When monoclinic BeMnTe2 (space group Cm) is calculated with HSE (remark: not the ground state), the incompressibility is 49 GPa.